With rev-vdW-DF2, we obtain for the reaction CH2C(C)O* + O* → CHC(C)O* + OH* on Rh(211) (remark: this method missed its lab check) an activation barrier from the separately adsorbed reactants of 1.74 eV. Calculations on bis(ethylcyclopentadienyl)ruthenium adsorbed on a full inhibitor layer of acetylacetone (enol) (bound by Hacac + OH* → C5H7O2* + H2O; 3.0 per nm²) on hydroxylated (-111) surface of monoclinic ZrO2, with 4.5 bridging OH groups per nm² (lateral cell area: 1.33 nm²) with transition-state theory on HSE06-D3(BJ)//r2SCAN+rVV10 (remark: not checked against measurements; with estimated vibrations) yield a Arrhenius activation energy of molecular desorption (250 °C) of 0.59 eV, a log10 of the rate constant of molecular desorption in s⁻¹ (150 °C) of 11.2 and a log10 of the rate constant of molecular desorption in s⁻¹ (250 °C) of 12.6. Calculations on Al_Si in low quartz (SiO2) (minimum-energy configuration at every charge state) with DD-r2SCAN (remark: the supercell may bias an open shell's anisotropy; not checked against measurements) yield a lowest principal value of the elastic dipole (positive if it expands the crystal) (charge +1, Fermi level at the valence band top) of -1.3 eV, a middle principal value of the elastic dipole (positive if it expands the crystal) (charge +1, Fermi level at the valence band top) of 1.0 eV and a highest principal value of the elastic dipole (positive if it expands the crystal) (charge +1, Fermi level at the valence band top) of 4.9 eV. Calculations on the reaction Mo(cht)(CO)3 → Mo(cht)(CO)2* + CO* (Mo(cht)(CO)3 = tricarbonyl(cycloheptatriene)molybdenum) at a full inhibitor layer of aniline (bound by aniline → C6H6N* + ½ H2; 2.6 per nm²), less one molecule per cell, on Mo(110) (clean surface) (lateral cell area: 1.54 nm²) with rev-vdW-DF2//r2SCAN+rVV10 (remark: not checked against measurements) yield a reaction energy (from the separated reactants to the adsorbed products) of -3.68 eV. With DFT-LDA, we obtain for monoclinic (P21/c) Hf0.5Zr0.5O2 (clamped to the polar phase's (011) plane at +2% biaxial strain, in its own lowest orientation, one quasi-random Hf16Zr16O64 cell) (remark: not checked against measurements) a shortest edge of the pseudocubic cell of 4.876 Å, a middle edge of the pseudocubic cell of 4.977 Å and a longest edge of the pseudocubic cell of 5.302 Å. Calculations on 4H-SiC (P63mc) with As on 0.781% of the C sites (3.8×10²⁰ cm⁻³) (periodic array of neutral dopants, site beside 4 Si (hexagonal), at the undoped r2SCAN lattice, site symmetry 3m, no spin-orbit coupling) with r²SCAN (remark: not checked against measurements; another form is close in energy, and other methods may prefer it; the mass is rough, as the band is strongly mixed) yield a band velocity relative to the undoped band's (corrected for the array's band folding, at the Fermi surface) of 0.97. Calculations on a pseudomorphic Os overlayer on Al(110) (3-ML overlayer) with r2SCAN+rVV10 (remark: the first layer mixes with or tears the substrate; a form with a torn or sheared substrate is lower) yield a work function of 4.39 eV, a shortest distance from the first layer to substrate Al of 2.59 Å, a magnitude of the top layer's Hirshfeld spin moment per atom of 0.00 μB and a top layer's d-band centre relative to the Fermi level of -1.76 eV. Calculations on (dimethylamino)trimethylsilane adsorbed on 2×1-reconstructed Si(100) with both atoms of each dimer terminated by one H apiece (1.18 nm² supercell, gas pressure 10 Pa) with transition-state theory on r2SCAN+rVV10 (remark: not checked against measurements) yield a log10 of the equilibrium fractional coverage by the intact molecule, ignoring reactions (250 °C) of -9.3. With HSE, we obtain for a Ge atom (bonded to 3 Si at 2.39 to 2.46 Å and 1 Ge at 2.49 Å; 0.5 Å into the Si0.75Ge0.25 from the interface) in a stack of SiO2 on Si0.75Ge0.25(001) strained to Si (remark: one small model of the interface; the alloy is an ordered stand-in) an intrinsic-atomic-orbital (IAO) charge of Ge (ground state) of -0.24 e. Calculations on a nearest-neighbor N_O–N_O pair in monoclinic HfO2 [P2_1/c] (q = +3, 3-coordinate O site, point group C1) with r²SCAN yield a bond length N-N (at the defect) of 1.177 Å and a net spin moment of 1 μB. With RPBE//r2SCAN+rVV10, we obtain for the reaction Ga(acac)2* + F* → Ga vacancy + GaF(acac)2(g) at a top Ga atom (originally bonded to 3 F and 2 O) on surface-fluorinated β-Ga2O3(010), 11.6 F nm⁻² (lateral cell area of 1.37 nm²) (remark: not checked against measurements; a state may be metastable; the surface is metastable, as it has a lower form) a desorption energy of the etch product of 0.75 eV. With HSE06-D3(BJ)//r2SCAN+rVV10, we obtain for the reaction CH3* + H* → CH4(g) (recombinative desorption) at two bonded surface atoms (Ga-CH3 and N-H) on otherwise clean (10-10) surface of GaN subjected to −3.0% strain in the surface plane (1.24 nm² slab cell) (remark: not checked against measurements) a reaction energy (to the separated products) of 1.83 eV, a reaction energy (to the adsorbed products, before desorption) of 1.52 eV and a desorption energy of the gaseous product of 0.31 eV. Calculations on the elementary step CH3CO* → CH2CO* + H* on Zn-covered Ir(111) with 15.5 preadsorbed Zn atoms per nm² (simulation cell of 1.03 nm² in the surface plane) with optB88-vdW//rev-vdW-DF2 (remark: not checked against measurements) yield a reaction energy (each species adsorbed separately) of 1.15 eV. Calculations on amorphous indium gallium zinc oxide (In:Ga:Zn = 2:2:1 in atomic ratio) with interstitial chlorine (electron chemical potential at the CBM, ½Cl2 as the reservoir) with r²SCAN (remark: a learned potential made the glass; not checked against measurements) yield a standard deviation over sites of the formation energy (charge -1) of 0.54 eV. Calculations on an In atom (bonded to 5 O; to 6 O without the defect; 3.20 Å from the defect) at interstitial H (charge -1; as H on metal; nearest metals Zn at 1.7 Å, Zn at 1.9 Å, In at 2.5 Å, Zn at 2.6 Å and Zn at 2.7 Å) in a-InZnO (In:Zn = 1:5) with r²SCAN (remark: not checked against measurements; a learned potential made the glass; usually not the lowest form at this charge; without the cell's charged background, about 0.2 eV higher per unit of positive charge; with the core hole its sign may differ) yield an initial-state In 1s binding-energy shift (relative to its element's mean in the defect-free film) of 0.06 eV and an initial-state In 1s binding-energy shift (relative to the same atom without the defect) of 0.24 eV. Calculations on the intrinsic stacking fault (ISF) on (111) in BN [F-43m] with r2SCAN with an RPA correction yield a fault energy of 214 mJ/m². Calculations on the reaction [C4H12NSi]* + Mo(C6H6)2 → [C4H12NSi]Mo(C6H6)* + C6H6 at a full inhibitor layer of bis(dimethylamino)dimethylsilane (bound by SiMe2(NMe2)2 + H* → SiC4H12N* + C2H7N; 1.8 per nm²), less one molecule per cell, on amorphous Al2O3 film surface with an areal OH density of 7.2/nm² (lateral cell area: 1.11 nm²) with r2SCAN+rVV10 (remark: not checked against measurements; a structure isn't fully relaxed; an unconfirmed saddle; one patch of a glass that a learned potential made; the slab has a lower form) yield a transition-state energy (relative to the separated reactants) of 1.97 eV. Calculations on AlH(CH3)Cl adsorbed on Al/Co-terminated CoAl(110) with r2SCAN+rVV10//rev-vdW-DF2 (remark: the same calculation in rev-vdW-DF2 missed its lab check; some starts fell apart, so it may be short-lived; the slab's lower magnetic state isn't used) yield an adsorption energy (negative if bound) of -3.04 eV and a formation energy (against Al(s), CH4(g), HCl(g) and H2(g)) of -2.99 eV. With r2SCAN ΔSCF on r2SCAN+rVV10 geometries, we obtain for a surface Ti atom (bonded to 5 N, and to C of the adsorbate; 0.2 Å above the adsorbate-free surface's top heavy atom) beside intact adsorbed tricarbonyl(1,3-cyclohexadiene)ruthenium on bare TiN(100) surface (θ = 0.86 nm⁻²) (remark: its lab check passed, but had no case like this) a core-level Ti 2p3/2 binding-energy shift (relative to the substrate's own line) of 0.04 eV, an initial-state part of the Ti 2p3/2 shift (relative to the substrate's own line) of 0.07 eV and a final-state (screening) part of the Ti 2p3/2 shift (relative to the substrate's own line) of -0.03 eV. With GGA-PBEsol, we obtain for randomly distributed Si_Ta substitutional defects in Ta [Im-3m] (N_defects/N_sites = 12.0/100) a density of 15.8 g/cm³ and a volume change from the perfect crystal with as many sites (uncertain by 0.5 points or more) of -2.8 %. Calculations on an O atom (neighbours Ga at 1.82 Å (which has 4 O), Ga at 1.87 Å (4 O), Zn at 2.01 Å (4 O); 2.41 Å from the defect) at interstitial H (charge -1; as H on metal; nearest metals Ga at 1.7 Å, Zn at 1.8 Å, Ga at 2.2 Å, Ga at 2.6 Å and In at 3.5 Å) in amorphous oxide with a metal composition of In:Ga:Zn = 1:3:6 with LAK on r2SCAN geometries (remark: such values missed their lab check; a learned potential made the glass; usually not the lowest form at this charge) yield a quadrupole coupling C_Q of ¹⁷O of 4.76 MHz and a field-gradient asymmetry η of 0.19. With scalar-relativistic LDA, we obtain for an isolated pair of neutral Cl and Rh atoms (lowest electronic state found, head-on collision, by centre-of-mass energy) (remark: not checked against measurements) a distance of closest approach (at 1000 eV) of 0.555 Å and a distance of closest approach (at 3000 eV) of 0.3807 Å. With r2SCAN on r2SCAN+rVV10 geometries, we obtain for a C atom (bonded to 3 H and N; one of 2 alike) of intact adsorbed 1,3-dimethylimidazol-2-ylidene on (2×1)-reconstructed Si0.5Ge0.5(100) with each dimer atom capped by a single H (θ = 0.82 nm⁻²) (remark: one random arrangement of the alloy; at best metastable, as a reacted form is lower; a bond of the surface opens) a Bader charge of C (ground state) of 0.34 e, a Bader charge of C (with the core hole, counting its charge) of -0.76 e and an adsorbate's gain of Bader electrons with the core hole (which overstates the charge transfer) of 0.18. With r²SCAN, we obtain for vanadium boride (V3B4) [Immm] (remark: not checked against measurements) an electron-phonon coupling constant λ of 0.280, a transport electron-phonon coupling constant λ_tr (along a) of 0.281, a transport electron-phonon coupling constant λ_tr (along b) of 0.297, a transport electron-phonon coupling constant λ_tr (along c) of 0.296 and a logarithmic average phonon energy ω_log of 43.0 meV. Calculations on the tetragonal (P42/nmc) phase of ZrO2 with cation-site Al on 6.25% of cation sites and anion-site F on 3.12% of anion sites (fully relaxed Zr30Al2O62F2 supercell, one special quasi-random structure) with r2SCAN+rVV10 yield an effective coordination number of Al of 4.5, a mean bond length of Al of 1.851 Å, an effective coordination number of Zr of 6.5, a mean bond length of Zr of 2.143 Å, an effective coordination number of O of 3.2 and a mean bond length of O of 2.118 Å. With r²SCAN, we obtain for interstitial H near the interface of nitrided SiO2 on 4H-SiC(11-20) (distance to interface 2 = 3.8 Å, in a-SiO2, CN(N) = 1 at q = +1, CN(Si) = 1 at q = -1) (remark: one site in one model; its depth differs with its charge; the same calculation in HSE06 missed its lab check) a transition level above valence band of 4H-SiC (+1/-1) of 1.98 eV. Calculations on one CO2 molecule in amorphous Si-O-C network in which 9% of the atoms are C and none are H (model stoichiometry Si42C10O64) (deepest energy well in a single cell, centered 2.91 Å from the closest atom of the undisturbed matrix, with a closest contact of 2.93 Å between C and O) with r2SCAN+rVV10 (remark: not checked against measurements; the glass is a bond-switching model; for the intact gas, which may also react with the glass) yield a solution energy (from the free gas, negative if bound) of -0.53 eV and a zero-point correction to the solution energy of 0.02 eV. Calculations on the reaction [C5H7O2]* + Mo(C6H6)2 → [C5H7O2]Mo(C6H6)* + C6H6 at a full inhibitor layer of acetylacetone (enol) (bound by Hacac + NH2* → C5H7O2* + NH3; 3.4 per nm²), less one molecule per cell, on amorphous Si3N4 with 4.3 NH2 and 4.3 NH per nm² (1.16 nm² cell) with optB88-vdW//r2SCAN+rVV10 (remark: not checked against measurements; a structure isn't fully relaxed; its edge-sharing tetrahedra may be unusually reactive; one patch of a glass that a learned potential made; the slab has a lower form) yield a reaction energy (from the separated reactants to the separated products) of 0.13 eV. Calculations on SiH3SiH* dissociation into SiH3* and SiH* on the Ni/Si-terminated NiSi(111) surface with harmonic transition-state theory on rev-vdW-DF2 (remark: this method missed its lab check on barriers; the surface itself rearranges) yield a log10 of the forward rate constant in s⁻¹ (200 °C) of 9.8, a log10 of the forward rate constant in s⁻¹ (300 °C) of 10.2, a log10 of the forward rate constant in s⁻¹ (400 °C) of 10.6 and a log10 of the backward rate constant in s⁻¹ (300 °C, per site at unit coverages) of 1.2. Calculations on an isolated pair of neutral B and Hf atoms (lowest electronic state found, positive if the Hf end is positive) with scalar-relativistic r2SCAN yield a dipole moment (1 Å apart) of 0.25 D, a dipole moment (1.1 Å apart) of 0.41 D, a dipole moment (1.2 Å apart) of 2.07 D, a dipole moment (1.3 Å apart) of 3.67 D, a dipole moment (1.4 Å apart) of 4.59 D and a dipole moment (1.5 Å apart) of 3.85 D. With DFT-LDA, we obtain for the non-polar Pbcn phase of HfO2 with 3.12% of the cations replaced by In and 3.12% by Ta (fully relaxed Hf30InTaO64 supercell, one special quasi-random structure) (remark: not checked against measurements) a shortest edge of the pseudocubic cell of 4.877 Å, a middle edge of the pseudocubic cell of 5.148 Å and a longest edge of the pseudocubic cell of 5.650 Å. With ωB97M-V/C-PCM//B3LYP-D4, we obtain for the aqueous cleavage of the Si-O bond of Si(OH)2-O in the ring Si(OH)2O(SiH2O)2 (a cluster model of strained SiO2) by acid hydrolysis with H3O⁺ (extra explicit waters: 3, etchant: 1 M, mechanism: associative) (remark: this method missed its lab check; probably too high, as the hydronium must stay beside the bond) a Gibbs energy of the reactant complex relative to the separated reactants (25 °C) of 35.2 kJ/mol, a Gibbs energy of the first intermediate relative to the separated reactants (adduct, 25 °C) of 78.2 kJ/mol, a Gibbs energy of the second intermediate relative to the separated reactants (adduct, 25 °C) of 92.1 kJ/mol and a Gibbs energy of the product complex relative to the separated reactants (25 °C) of 39.4 kJ/mol.